{"compound": "Sn4GeS4Se", "space_group": "R3m", "method": "PET-OMat-S (machine-learned potential)", "G_Hill [GPa]": 18.29, "isotropic Young's modulus in the Voigt–Reuss–Hill (VRH) scheme [GPa]": 46.86, "stiffness matrix element C11 [GPa]": 74.77, "stiffness matrix element C12 [GPa]": 22.74, "stiffness matrix element C13 [GPa]": 27.85, "stiffness matrix element C33 [GPa]": 35.22}
{"compound": "MnAl2HfO6", "space_group": "R3", "method": "r2SCAN", "remark": "not the ground state", "G_Hill [GPa]": 98.60, "isotropic Young's modulus in the Voigt–Reuss–Hill (VRH) scheme [GPa]": 252.4, "stiffness matrix element C11 [GPa]": 388.2, "stiffness matrix element C12 [GPa]": 179.8, "stiffness matrix element C13 [GPa]": 95.84, "stiffness matrix element C33 [GPa]": 261.6}
{"compound": "Re2Ba6N6O", "space_group": "R-3", "method": "PET-OMat-S (machine-learned potential)", "G_Hill [GPa]": 25.37, "isotropic Young's modulus in the Voigt–Reuss–Hill (VRH) scheme [GPa]": 64.27, "stiffness matrix element C11 [GPa]": 101.4, "stiffness matrix element C12 [GPa]": 33.43, "stiffness matrix element C13 [GPa]": 22.59, "stiffness matrix element C33 [GPa]": 65.54}
{"compound": "HgCd3SeS3", "space_group": "Ima2", "method": "Stillinger-Weber (force field)", "G_Hill [GPa]": 34.26, "isotropic Young's modulus in the Voigt–Reuss–Hill (VRH) scheme [GPa]": 86.41, "frequency of the highest optical mode at Γ in the computed cell [cm-1]": 367.4, "total energy with respect to the Amm2-ordered phase [meV/atom]": -3.069, "polycrystalline Poisson's ratio ν (Hill average)": 0.261, "polycrystalline longitudinal sound velocity [km/s]": 4.281}
{"compound": "Li6AsP", "space_group": "P-6m2", "method": "LDA", "G_Hill [GPa]": 35.76, "isotropic Young's modulus in the Voigt–Reuss–Hill (VRH) scheme [GPa]": 83.44, "stiffness matrix element C11 [GPa]": 104.4, "stiffness matrix element C12 [GPa]": 22.98, "stiffness matrix element C13 [GPa]": 3.42}
{"compound": "Sc6GeTe3Se2", "space_group": "C2/m", "system": "at the lattice parameters of Y6GeTe3Se2", "method": "MACE-MPA-0 (machine-learned potential)", "G_Hill [GPa]": 24.47, "isotropic Young's modulus in the Voigt–Reuss–Hill (VRH) scheme [GPa]": 58.93, "polycrystalline Poisson's ratio ν (Hill average)": 0.204, "polycrystalline longitudinal sound velocity [km/s]": 3.817, "S-wave velocity of the polycrystalline material [km/s]": 2.327, "Debye characteristic temperature from elastic data [K]": 254.9}
{"compound": "NaCl-type neptunium bismuthide", "method": "optB88-vdW", "remark": "doubtful: the cell is unstable against strain in DFT", "G_Hill [GPa]": 33.33, "isotropic Young's modulus in the Voigt–Reuss–Hill (VRH) scheme [GPa]": 83.29, "stiffness matrix element C11 [GPa]": 166.9, "stiffness matrix element C12 [GPa]": -0.30, "stiffness matrix element C44 [GPa]": 15.99, "polycrystalline Poisson's ratio ν (Hill average)": 0.250}
{"compound": "Ge7STe6", "space_group": "R-3m", "method": "PET-OMAD-S (machine-learned potential)", "G_Hill [GPa]": 30.68, "isotropic Young's modulus in the Voigt–Reuss–Hill (VRH) scheme [GPa]": 77.31, "stiffness matrix element C11 [GPa]": 92.14, "stiffness matrix element C12 [GPa]": 26.99, "stiffness matrix element C13 [GPa]": 42.38, "stiffness matrix element C33 [GPa]": 75.47}
{"compound": "Al3PdRh2Zr3", "space_group": "P-62m", "method": "PET-OMat-S (machine-learned potential)", "G_Hill [GPa]": 48.70, "isotropic Young's modulus in the Voigt–Reuss–Hill (VRH) scheme [GPa]": 130.4, "stiffness matrix element C11 [GPa]": 197.7, "stiffness matrix element C12 [GPa]": 88.24, "stiffness matrix element C13 [GPa]": 122.8, "stiffness matrix element C33 [GPa]": 152.7}
{"compound": "AlRbAsH", "space_group": "P63mc", "method": "r2SCAN", "G_Hill [GPa]": 24.72, "isotropic Young's modulus in the Voigt–Reuss–Hill (VRH) scheme [GPa]": 60.82, "stiffness matrix element C11 [GPa]": 82.15, "stiffness matrix element C12 [GPa]": 30.18, "stiffness matrix element C13 [GPa]": 17.01}
{"compound": "cobalt(III) selenide", "space_group": "P21/m", "method": "MACE-MPA-0 (machine-learned potential)", "G_Hill [GPa]": 35.26, "isotropic Young's modulus in the Voigt–Reuss–Hill (VRH) scheme [GPa]": 90.17, "polycrystalline Poisson's ratio ν (Hill average)": 0.279, "polycrystalline longitudinal sound velocity [km/s]": 4.147, "S-wave velocity of the polycrystalline material [km/s]": 2.298, "Debye characteristic temperature from elastic data [K]": 292.8}
{"compound": "PdCu4Sn", "space_group": "F-43m", "method": "MACE-MPA-0 (machine-learned potential)", "G_Hill [GPa]": 33.46, "isotropic Young's modulus in the Voigt–Reuss–Hill (VRH) scheme [GPa]": 90.85, "stiffness matrix element C11 [GPa]": 145.4, "stiffness matrix element C12 [GPa]": 87.08, "stiffness matrix element C44 [GPa]": 36.68, "polycrystalline Poisson's ratio ν (Hill average)": 0.358}
{"compound": "HfSe", "space_group": "P63/mmc", "method": "PET-OMat-S (machine-learned potential)", "G_Hill [GPa]": 92.37, "isotropic Young's modulus in the Voigt–Reuss–Hill (VRH) scheme [GPa]": 224.5, "stiffness matrix element C11 [GPa]": 221.9, "stiffness matrix element C12 [GPa]": 81.25, "stiffness matrix element C13 [GPa]": 80.94, "stiffness matrix element C33 [GPa]": 256.1}
{"compound": "Cd2Mg2TeSe3", "space_group": "Pm", "method": "PET-OMAD-S (machine-learned potential)", "G_Hill [GPa]": 12.63, "isotropic Young's modulus in the Voigt–Reuss–Hill (VRH) scheme [GPa]": 34.66, "frequency of the highest optical mode at Γ in the computed cell [cm-1]": 284.9, "total energy with respect to the C2-ordered phase [meV/atom]": 0.290, "polycrystalline Poisson's ratio ν (Hill average)": 0.372, "polycrystalline longitudinal sound velocity [km/s]": 3.660}
{"compound": "Ag2PtTi", "space_group": "P21/m", "method": "EAM (force field)", "G_Hill [GPa]": 33.75, "isotropic Young's modulus in the Voigt–Reuss–Hill (VRH) scheme [GPa]": 93.06, "polycrystalline Poisson's ratio ν (Hill average)": 0.379, "polycrystalline longitudinal sound velocity [km/s]": 3.882, "S-wave velocity of the polycrystalline material [km/s]": 1.716, "Debye characteristic temperature from elastic data [K]": 226.0}
{"compound": "PtSc6Se2", "space_group": "P-62m", "method": "PET-OMAD-S (machine-learned potential)", "G_Hill [GPa]": 38.88, "isotropic Young's modulus in the Voigt–Reuss–Hill (VRH) scheme [GPa]": 100.2, "stiffness matrix element C11 [GPa]": 124.3, "stiffness matrix element C12 [GPa]": 67.77, "stiffness matrix element C13 [GPa]": 56.68, "stiffness matrix element C33 [GPa]": 104.9}
{"compound": "ZnV2CrN", "space_group": "P4/mmm", "method": "SevenNet-0 (machine-learned potential)", "G_Hill [GPa]": 57.90, "isotropic Young's modulus in the Voigt–Reuss–Hill (VRH) scheme [GPa]": 161.6, "stiffness matrix element C11 [GPa]": 419.4, "stiffness matrix element C12 [GPa]": 166.3, "stiffness matrix element C13 [GPa]": 197.9, "stiffness matrix element C33 [GPa]": 355.5}
{"compound": "BaYCu2Ge2", "space_group": "P-3m1", "method": "PET-OMat-S (machine-learned potential)", "G_Hill [GPa]": 33.89, "isotropic Young's modulus in the Voigt–Reuss–Hill (VRH) scheme [GPa]": 85.90, "stiffness matrix element C11 [GPa]": 127.1, "stiffness matrix element C12 [GPa]": 26.93, "stiffness matrix element C13 [GPa]": 43.64, "stiffness matrix element C33 [GPa]": 78.86}
{"compound": "AuZr4", "space_group": "C2/m", "method": "PET-OMAD-S (machine-learned potential)", "G_Hill [GPa]": 23.41, "isotropic Young's modulus in the Voigt–Reuss–Hill (VRH) scheme [GPa]": 64.97, "polycrystalline Poisson's ratio ν (Hill average)": 0.387, "polycrystalline longitudinal sound velocity [km/s]": 3.788, "S-wave velocity of the polycrystalline material [km/s]": 1.624, "Debye characteristic temperature from elastic data [K]": 198.0}
{"compound": "Ge6H22N2O6P2", "space_group": "P21/c", "method": "MACE-MPA-0+D3(BJ) (machine-learned potential)", "G_Hill [GPa]": 7.28, "isotropic Young's modulus in the Voigt–Reuss–Hill (VRH) scheme [GPa]": 19.02, "polycrystalline Poisson's ratio ν (Hill average)": 0.306}
{"compound": "GaSrP2O8", "space_group": "C2/m", "method": "MACE-MPA-0 (machine-learned potential)", "G_Hill [GPa]": 31.35, "isotropic Young's modulus in the Voigt–Reuss–Hill (VRH) scheme [GPa]": 80.63, "polycrystalline Poisson's ratio ν (Hill average)": 0.286, "polycrystalline longitudinal sound velocity [km/s]": 5.389, "S-wave velocity of the polycrystalline material [km/s]": 2.951, "Debye characteristic temperature from elastic data [K]": 413.0}
{"compound": "SnInTa4C2", "space_group": "P-6m2", "method": "PET-OMAD-S (machine-learned potential)", "G_Hill [GPa]": 73.25, "isotropic Young's modulus in the Voigt–Reuss–Hill (VRH) scheme [GPa]": 192.4, "stiffness matrix element C11 [GPa]": 253.9, "stiffness matrix element C12 [GPa]": 103.8, "stiffness matrix element C13 [GPa]": 146.4, "stiffness matrix element C33 [GPa]": 250.2}
{"compound": "PbGaKS4", "space_group": "I-4", "system": "at the lattice parameters of KGaSnS4", "method": "SevenNet-l3i5 (machine-learned potential)", "G_Hill [GPa]": 6.97, "isotropic Young's modulus in the Voigt–Reuss–Hill (VRH) scheme [GPa]": 18.71, "stiffness matrix element C11 [GPa]": 36.86, "stiffness matrix element C12 [GPa]": 16.18, "stiffness matrix element C13 [GPa]": 15.53, "stiffness matrix element C33 [GPa]": 20.06}
{"compound": "ZnSiPSb", "space_group": "Cc", "method": "MACE-MPA-0 (machine-learned potential)", "G_Hill [GPa]": 29.64, "isotropic Young's modulus in the Voigt–Reuss–Hill (VRH) scheme [GPa]": 77.63, "polycrystalline Poisson's ratio ν (Hill average)": 0.310, "polycrystalline longitudinal sound velocity [km/s]": 4.957, "S-wave velocity of the polycrystalline material [km/s]": 2.602, "Debye characteristic temperature from elastic data [K]": 303.1}
{"compound": "BiSnIn3", "space_group": "P21/m", "method": "MACE-MPA-0 (machine-learned potential)", "remark": "doubtful: it relaxed to a cell whose proportions differ from the given one's by over 8%", "G_Hill [GPa]": 6.16, "isotropic Young's modulus in the Voigt–Reuss–Hill (VRH) scheme [GPa]": 17.47, "polycrystalline Poisson's ratio ν (Hill average)": 0.417, "polycrystalline longitudinal sound velocity [km/s]": 2.362, "S-wave velocity of the polycrystalline material [km/s]": 0.891, "Debye characteristic temperature from elastic data [K]": 98.27}
{"compound": "Bi2CF2", "space_group": "P-3m1", "method": "PBEsol", "G_Hill [GPa]": 30.88, "isotropic Young's modulus in the Voigt–Reuss–Hill (VRH) scheme [GPa]": 80.26, "stiffness matrix element C11 [GPa]": 138.8, "stiffness matrix element C12 [GPa]": 77.70, "stiffness matrix element C13 [GPa]": 47.70, "stiffness matrix element C33 [GPa]": 59.46}
{"compound": "TlNaGeF6", "space_group": "F-43m", "method": "PBEsol", "G_Hill [GPa]": 15.19, "isotropic Young's modulus in the Voigt–Reuss–Hill (VRH) scheme [GPa]": 39.98, "stiffness matrix element C11 [GPa]": 61.31, "stiffness matrix element C12 [GPa]": 23.67, "stiffness matrix element C44 [GPa]": 13.16}
{"compound": "calcium bromide", "space_group": "Pnma", "method": "r2SCAN", "G_Hill [GPa]": 7.66, "isotropic Young's modulus in the Voigt–Reuss–Hill (VRH) scheme [GPa]": 19.52, "polycrystalline Poisson's ratio ν (Hill average)": 0.275, "polycrystalline longitudinal sound velocity [km/s]": 2.748, "S-wave velocity of the polycrystalline material [km/s]": 1.531, "Debye characteristic temperature from elastic data [K]": 156.8}
{"compound": "NbVO4", "space_group": "Pmc21", "method": "r2SCAN", "G_Hill [GPa]": 39.15, "isotropic Young's modulus in the Voigt–Reuss–Hill (VRH) scheme [GPa]": 103.5, "max. atomic spin moment ms [μ_B]": 1.569, "polycrystalline Poisson's ratio ν (Hill average)": 0.323, "polycrystalline longitudinal sound velocity [km/s]": 5.630, "S-wave velocity of the polycrystalline material [km/s]": 2.882}
{"compound": "TiZn6O8", "space_group": "Fm-3m", "method": "SevenNet-0 (machine-learned potential)", "G_Hill [GPa]": 35.62, "isotropic Young's modulus in the Voigt–Reuss–Hill (VRH) scheme [GPa]": 98.59, "stiffness matrix element C11 [GPa]": 167.5, "stiffness matrix element C12 [GPa]": 128.9, "stiffness matrix element C44 [GPa]": 53.59, "polycrystalline Poisson's ratio ν (Hill average)": 0.384}
{"compound": "GaNi2BiO6", "space_group": "R3", "method": "r2SCAN", "G_Hill [GPa]": 71.46, "isotropic Young's modulus in the Voigt–Reuss–Hill (VRH) scheme [GPa]": 187.8, "stiffness matrix element C11 [GPa]": 311.5, "stiffness matrix element C12 [GPa]": 152.4, "stiffness matrix element C13 [GPa]": 111.7, "stiffness matrix element C33 [GPa]": 198.0}
{"compound": "NaGeBi", "space_group": "P63mc", "method": "PET-OMat-S (machine-learned potential)", "G_Hill [GPa]": 10.74, "isotropic Young's modulus in the Voigt–Reuss–Hill (VRH) scheme [GPa]": 27.87, "stiffness matrix element C11 [GPa]": 49.22, "stiffness matrix element C12 [GPa]": 16.35, "stiffness matrix element C13 [GPa]": 12.98, "stiffness matrix element C33 [GPa]": 30.07}